compound	symmetry	method	remark	result
francium antimonide Fr2Sb3	Fmmm	HSE06	doubtful	mean electron mass 1.42 electron masses
CsRbH2Br4	I422	HSE06	-	elastic constant C44 3.81 GPa; Poisson's ratio (Hill average) 0.298; longitudinal speed of sound in a polycrystal 2.195 km/s; transverse speed of sound in a polycrystal 1.178 km/s; elastic Debye temperature 120.8 K